Calculated properties

Q: What does r2SCAN-D4//ωB97X-D3(BJ) give for the gas-phase ion-pair formation e⁻ + Si(nPr)(OMe)2 → Si(OMe)2⁺ + nPr⁻ + e⁻ (remark: not checked against measurements)?
A: The thermochemical threshold energy at 0 K is 10.11 eV.

Q: What does PBEsol give for tetragonal BaNiSn3 in I4mm (r2SCAN structure)?
A: The ballistic conductance per area (across the (001) plane) is 0.305 ×10¹⁵ S/m², the ballistic conductance per area (across the (100) plane) is 0.408 ×10¹⁵ S/m², the ballistic conductance per area (across the (110) plane) is 0.400 ×10¹⁵ S/m², the ballistic conductance per area (across the (101) plane) is 0.404 ×10¹⁵ S/m² and the ballistic conductance per area (across the (111) plane) is 0.398 ×10¹⁵ S/m².